When the reaction 1/2 O2(g) → O(surface) on O-covered Au(111) at a coverage of 27.5 O atoms/nm², starting from the clean surface (0.87 nm² surface cell) is calculated with rev-vdW-DF2//r2SCAN+rVV10 (remark: r2SCAN+rVV10 missed its lab check; a rebuilt layer, which a real surface needn't reach), the mean reaction energy (from zero up to this coverage) is -0.13 eV and the mean reaction energy (from 20.6 per nm² up to this coverage) is -0.02 eV.

We ran DFT (r2SCAN) on a pair made of O at the Se position and Cl at the Se position (OSe–ClSe) in 2H-WSe2 (2H polytype, at the measured lattice, charge +1, C3v symmetry, local vibrational mode: the highest of 4) and found that its share of the mode's kinetic energy (on the defect's O) is 0.90, its share of the mode's kinetic energy (on the defect's Cl) is 0.05 and its angle of the motion from the c axis (for the defect's O) is 0 degrees.

We ran rev-vdW-DF2 on an ordered monolayer of the alkyne C12H5F17 (Ge-H* + R-C≡CH → Ge-CH=CHR*, R = 1H,1H,2H,2H-perfluorodecyl) on Ge(111) surface whose outermost atoms are each bonded to one terminal H (Γ = 2.89 molecules nm⁻², 2/cell) (remark: this kind of calculation missed its lab check) and found that its monolayer thickness (from the uncoated surface's top atom to the molecules', not counting H) is 13.2 Å.

When a pair made of Nb at the Zr position and C at the O position (NbZr–CO) in monoclinic ZrO2 in P21/c, #14 (charge +3, at a 3-fold site of O, C1 symmetry, local vibrational mode: the only one) is calculated with DFT (r2SCAN) (remark: its lab check passed, but had no case like this), the harmonic wavenumber is 920 cm-1 and the harmonic wavenumber (¹³C in place of ¹²C at the defect's C) is 893 cm-1.

We ran HSE06-D3(BJ) on r2SCAN+rVV10 geometries on a bilayer of GaSe-type Ga2SSe (Se-Ga-Ga-S from the bottom) on ZrS2 in AbC BaaB stacking (sites labeled bottom to top, uppercase for anions and lowercase for cations, strained to the same lattice parameter) (remark: not checked against measurements) and found that its electrostatic potential step (vacuum above minus below) is -231.0 mV.

We ran r2SCAN+rVV10 on H2O2 adsorbed on the clean GaN(10-10) surface (molecularly adsorbed at 1.01 per nm²) (remark: at best metastable, as a reacted form is lower in r2SCAN+rVV10) and found that its deformation energy of the surface is 0.11 eV, its deformation energy of the adsorbate is 0.21 eV, its interaction energy of the deformed adsorbate and surface is -1.76 eV, its nonlocal dispersion term of the adsorption energy is -0.17 eV, its zero-point energy change on adsorption is 0.04 eV and its highest harmonic wavenumber of the adsorbate is 3729 cm-1.

We ran DD-RSH-CAM on interstitial Mo in HfSiO4 in I41/amd and found that its distance from the Mo atom to its nearest neighbour, O (charge +4) is 1.81 Å.

When a vacant oxygen site near the boundary between (11-20)-oriented ZnO and its amorphous Al2O3 overlayer (2.1 Å into the amorphous Al2O3 from interface 1, total charge +2, reaction: H in the O vacancy + H on a nearby anion → the vacancy + H2) is calculated with DFT (r2SCAN) (remark: one path at one site in one model; only one step of a longer route, starting from an intermediate; the reactants have a lower arrangement; only H's modes are counted; not checked against measurements), the zero-point correction to the forward barrier (with hydrogen) is -0.132 eV, the zero-point correction to the forward barrier (with deuterium) is -0.093 eV, the zero-point correction to the reverse barrier (with hydrogen) is -0.061 eV, the zero-point correction to the reverse barrier (with deuterium) is -0.043 eV, the zero-point correction to the reaction energy (with hydrogen) is -0.071 eV and the zero-point correction to the reaction energy (with deuterium) is -0.050 eV.

When the reaction HF(g) → HF(surface, split or whole) on 11.2 HF nm⁻² on initially bare 4H-SiC(11-20) (1.07 nm² surface cell) is calculated with HSE06//r2SCAN+rVV10 (remark: r2SCAN+rVV10 missed its lab check on metals; a rebuilt layer, which a real surface needn't reach), the mean reaction energy (from zero up to this coverage) is -2.95 eV and the mean reaction energy (from 7.5 per nm² up to this coverage) is -1.12 eV.

We ran hybrid DFT (HSE06) on Ta on Hf's site next to interstitial H in HfZrO4 in Pc (net spin 1 μB at charge -1 and 0 μB at charge -2, in a metastable form at charge -2) (remark: a lower electronic state was found; such energies were too low in their lab check) and found that its vertical photoionization energy (electron release from charge -2) is 1.74 eV.

We ran DFT (r2SCAN) on a Ga atom (bonded to 4 O at 1.83 to 1.89 Å) in a-InGaO (In:Ga = 1:5) (quenched, defect-free, sample ID 5) (remark: such values missed their lab check; a learned potential made the glass; the sign means little, as η is near 1) and found that its quadrupole coupling C_Q of ⁷¹Ga is 9.0 MHz and its field-gradient asymmetry η is 0.95.

We ran rev-vdW-DF2 on an ordered monolayer of the carboxylic acid C8H8O2 (R-COOH → RCOO* + ½ H2, R = benzyl) on clean Ir(111) (Γ = 5.24 molecules nm⁻², 2/cell) and found that its mean number of bonds to the surface is 2 per molecule and its mean bond length from the molecule's O to the surface's Ir is 2.11 Å.

We ran RPBE//rev-vdW-DF2 on SiH adsorbed on Si/Ti-terminated Ti5Si3(0001) (surface cell area 1.44 nm²) (remark: not checked against measurements) and found that its mean formation energy per adsorbate (2.8 per nm², against SiH4(g) and H2(g)) is -0.36 eV, its mean formation energy per adsorbate (6.9 per nm², against SiH4(g) and H2(g)) is -0.43 eV, its mean formation energy per adsorbate (8.3 per nm², against SiH4(g) and H2(g)) is -0.30 eV, its mean formation energy per adsorbate (11.1 per nm², against SiH4(g) and H2(g)) is -0.13 eV, its mean formation energy per adsorbate (12.5 per nm², against SiH4(g) and H2(g)) is -0.07 eV and its mean formation energy per adsorbate (14.6 per nm², against SiH4(g) and H2(g)) is 0.00 eV.

We ran r2SCAN on HSE06 geometries on a pair made of an O monovacancy and La at the Al position (VO–LaAl) in alpha-Al2O3 (charge -1, spin 1/2, about C1 symmetry, nucleus: Al with 5 O at 1.82 to 2.06 Å, 2.76 Å from the atom with the most spin) and found that its quadrupole coupling eQVzz/h of ²⁷Al is -11.3 MHz and its net spin on the atom (in its Voronoi cell) is 0.300 electrons.

When an O atom (bonded to 2 Ga and 2 Zn; 3.48 Å from the defect) at interstitial H (charge -1; as a hydroxyl; nearest metals Zn at 2.4 Å, Ga at 2.4 Å, In at 2.7 Å, Zn at 2.8 Å and Zn at 2.8 Å) in amorphous indium gallium zinc oxide with an atomic ratio of In:Ga:Zn = 1:3:2 is calculated with DFT (r2SCAN) (remark: such values missed their lab check; a learned potential made the glass; metals trap two of the electrons, and in HSE06 such forms are almost never as stable as charge +1), the quadrupole coupling C_Q of ¹⁷O is 3.02 MHz and the field-gradient asymmetry η is 0.11.

We ran transition-state theory on r2SCAN+rVV10 on one Cu adatom at the triangular-microfaceted B step of the Os(0001) surface (remark: this method missed its lab check on barriers) and found that its rate per path of descending the step by a hop (25 °C) is 19000 s⁻¹, its rate per path of descending the step by a hop (100 °C) is 760000 s⁻¹, its rate per path of descending the step by a hop (250 °C) is 5.3e+07 s⁻¹ and its rate per path of descending the step by a hop (400 °C) is 5.5e+08 s⁻¹.

We ran rev-vdW-DF2 on the reaction Sc(N(CH3)2)3* → Sc(N(CH3)2)2* + N(CH3)2* on Al/Sc-terminated Al3Sc(111) precovered with 3.4 N(CH3)2 per nm² (surface cell area 2.03 nm²) (remark: the layer rearranges into a higher form than its reference, and a lower one may exist) and found that its Sc-N distance in the transition state (breaking bond) is 3.43 Å, its magnitude of the transition state's imaginary frequency (rigid slab) is 109 cm-1, its net Bader charge on the adsorbate in the transition state is -0.52 e and its zero-point correction to the forward barrier is 0.01 eV.

When an ordered monolayer of the phosphonic acid C8H19O3P (R-PO(OH)2 → RPO3H* + ½ H2, R = octyl) on clean Pd(111) (Γ = 4.36 molecules nm⁻², 2/cell) is calculated with rev-vdW-DF2 (remark: this kind of calculation missed its lab check; r2SCAN+rVV10's magnetism here may be an artefact; such tilts were far too large), the mean tilt of the tails from the surface normal is 36 degrees.

When B on Si's site with added H near the interface of SiO2 on the polar faces of 4H-SiC (3.7 Å into the 4H-SiC from interface 1, the Si face, (0001), of 4H-SiC against SiO2) is calculated with HISS (remark: one site in one model; not checked against measurements), the binding energy (positive if bound) relative to a free H atom (charge 0 before and after) is 3.97 eV, the binding energy (positive if bound) relative to a free H atom (charge -1 before and after) is 0.70 eV, the binding energy (positive if bound) relative to a free H atom (Fermi level at the VBM of 4H-SiC) is 3.97 eV, the binding energy (positive if bound) relative to a free H atom (Fermi level at mid-gap of 4H-SiC) is 2.96 eV and the binding energy (positive if bound) relative to a free H atom (Fermi level at the CBM of 4H-SiC) is 1.12 eV.

We ran HSE06 ΔSCF on r2SCAN+rVV10 geometries on a surface Ti atom (bonded to 5 O, and to O of the adsorbate; 1.2 Å below the adsorbate-free surface's top heavy atom; one of 2 alike) beside reacted acetylacetone (enol) (split into C5H7O2 (on Ti) and H (on O)) on bare rutile TiO2(110) (coverage 0.87 per nm²) (remark: other products may be lower; less sure, as electrons probably drifted into a level that the hole pulls down; less sure for a transition metal in a compound) and found that its core-level Ti 2p3/2 binding-energy shift (relative to the substrate's own line) is 0.25 eV.

We ran DFT (r2SCAN) on Co at the Ga position (CoGa) in alpha-Ga2O3 in R-3c, #167 (remark: this charge state isn't settled) and found that its distance from the Co atom to its nearest neighbour, O (charge +3) is 1.79 Å and its displacement of the Co atom from the lattice site (charge +3) is 0.14 Å.

When an In atom (with a share of the trapped electrons; neighbours O at 2.08, 2.09 and 2.10 Å; nearest metal Zn at 2.60 Å; 1.22 Å from the defect) at an O vacancy (charge 0; the missing O was bonded to 1 In and 2 Zn; nearest metals In at 1.2 Å, Zn at 1.8 Å, Zn at 1.8 Å, In at 3.4 Å and Zn at 3.5 Å) in a-InZnO (In:Zn = 1:1) is calculated with DFT (r2SCAN) (remark: not checked against measurements; a learned potential made the glass; with the core hole its sign may differ), the initial-state In 1s binding-energy shift (relative to its element's mean in the defect-free film) is 0.13 eV and the initial-state In 1s binding-energy shift (relative to the same atom without the defect) is 0.28 eV.

When gaseous AlHBr2 (name: dibromohydridoaluminium) is calculated with G0W0@ωB97X-D3(BJ)//ωB97X-D3(BJ), the binding energy of occupied level 1 (counted from the highest, with levels of like energy grouped) is 11.0 eV.

We ran DFT (r2SCAN) on substitutional indium (In_Hf) near the interface in an amorphous HfO2-on-InGa3Zn2O8 stack, both layers amorphous (1.4 Å from interface 2 in a-HfO2, coordinated by 6 O) (remark: one site in one model; shallow levels aren't counted) and found that its stable charge with the Fermi level at the VBM of amorphous InGa3Zn2O8 is 0.00 e and its stable charge with the Fermi level at the CBM of amorphous InGa3Zn2O8 is -1 e.

When the reaction Ru(EtCp)(dmpd)* → Ru(dmpd)* + (EtCp)* on Ru(10-15) precovered with 5.9 CO per nm² (1.69 nm² cell, dmpd: 2,4-dimethylpentadienyl) is calculated with RPBE//rev-vdW-DF2 (remark: no saddle was found on the path; the clean surface's value is doubtful; it binds differently on the clean surface; the top lies below the separated reactants or products), the energy of the proposed path's top less that on the clean surface, both relative to the gas is 1.83 eV.

We ran r2SCAN + transition-state theory with a kT/h prefactor on an ordinary bond between two Ge atoms near the GeO2/Ge(001) boundary in model 2 (0.0 Å into the Ge from interface 1, total charge 0, reaction: Ge-Ge + HF → Ge-F + H-Ge) (remark: one path at one site in one model; may include a change elsewhere in the stack; not checked against measurements) and found that its log10 of the zero-point-corrected forward rate per second (at 125 °C) is -8.1 and its log10 of the zero-point-corrected forward rate per second (at 400 °C) is 0.7.

When the etch step (*CH2)2(*O)SiF + HF(g) + NH3(g) → (*CH2)2SiF2 + *OH + NH3(g) (HF breaking the Si-O back bond, with NH3 as the proton's relay; CH2 in place of two of the site's O neighbours) on hydroxylated α-cristobalite SiO2(101) (4.9 OH/nm², single silanols) (1.63 nm² surface cell) is calculated with r2SCAN+rVV10 (remark: not checked against measurements), the co-adsorption energy of both molecules before reaction (negative if bound) is -1.55 eV, the reaction energy (from the separated reactants to the separated products) is -0.01 eV, the reaction energy (from the separated reactants to the separated products, at the best site found) is -0.18 eV and the reaction energy (from the separated reactants to the adsorbed products, before desorption) is -0.60 eV.

We ran DFT (r2SCAN) on H interstitial near the interfaces of HfO2 on SiO2 on Si(001) (1.3 Å into the amorphous SiO2 from interface 1, the upper (001) face of Si against SiO2, bonded to 1 Si at charge +1, bonded to 1 Si at charge -1, Fermi level at the VBM of Si, against H2 molecules) (remark: one site in one model; its rebonding leaves an atom further out short of a bond; not converged with the cell's size; not checked against measurements) and found that its formation energy (charge +1) is 0.87 eV.

We ran r2SCAN + one-dimensional multiphonon theory with HSE06 coupling on a pair made of an O monovacancy and S at the O position (VO–SO) in monoclinic HfO2 (3-fold Hf-coordinated O site (mean distance 2.08 Å) and 3-fold Hf-coordinated O site (mean distance 2.08 Å), total magnetic moment 1 μB for q = -1 and 0 μB for q = -2) (remark: it has rearranged away from the named sites; one charge is never the lowest (negative U); such values missed their lab check badly, and real capture can be far faster) and found that its direct multiphonon capture cross-section at 300 K (electron capture at charge -1) is 7.6e-20 cm².

When an In atom (bonded to 5 O; to 6 O without the defect; 2.41 Å from the defect) at an O vacancy (charge +2; the missing O was bonded to 4 In; nearest metals In at 2.2 Å, In at 2.2 Å, In at 2.4 Å, In at 2.4 Å and In at 3.0 Å) in a-InZnO (In:Zn = 5:1) is calculated with DFT (r2SCAN) (remark: not checked against measurements; a learned potential made the glass; without the cell's charged background, about 0.2 eV higher per unit of positive charge; with the core hole its sign may differ), the initial-state In 1s binding-energy shift (relative to its element's mean in the defect-free film) is -0.14 eV and the initial-state In 1s binding-energy shift (relative to the same atom without the defect) is -0.26 eV.

We ran PBE0-D3(BJ)/SMD//B3LYP-D4 on acid hydrolysis of the Si–N bond in the SiCN cluster model SiF3-NHCH3 by aqueous H3O⁺ (3 additional explicit water molecules, 1 M etchant, associative mechanism) (remark: this method missed its lab check; probably too high, as the hydronium must stay beside the bond) and found that its Gibbs energy of the reactant complex relative to the separated reactants (25 °C) is 36.6 kJ/mol, its Gibbs energy of the first transition state relative to the separated reactants (Si-O forms, 25 °C) is 45.1 kJ/mol, its Gibbs energy of the first intermediate relative to the separated reactants (adduct, 25 °C) is -18.4 kJ/mol, its Gibbs energy of the second transition state relative to the separated reactants (H transfer, 25 °C) is -20.0 kJ/mol, its Gibbs energy of the second intermediate relative to the separated reactants (adduct, 25 °C) is -34.6 kJ/mol and its Gibbs energy of the third transition state relative to the separated reactants (Si-N breaks and H transfer, 25 °C) is 19.9 kJ/mol.

When antipolar orthorhombic (Pbca) Hf0.75Zr0.25O2 with Ca on 3.12% of the cation sites and compensating vacancies on 1.56% of the O sites (stress-free, one quasi-random Hf23Zr8CaO63 cell) is calculated with DFT (LDA) (remark: not checked against measurements), the energy relative to the polar Pca21 phase is -16.9 meV per formula unit.